Computed values

Pt(501) (Fm-3m), stepped surface with (100) terraces, unreconstructed
functional: DFT-PBEsol
remark: not checked against measurements
workfunction: 5.62 eV
experimental value: Pt (Fm-3m): work function = 5.7 eV

TiN (Fm-3m), (7 11 9) surface, unreconstructed step, vicinal (111) with N-terminated terraces, second-lowest-energy edge in PBEsol at midway chemical potentials, least-coordinated atom N (2 neighbours), stoichiometric
functional: LDA on rescaled PBEsol geometries
remark: not checked against measurements
workfunction: 6.90 eV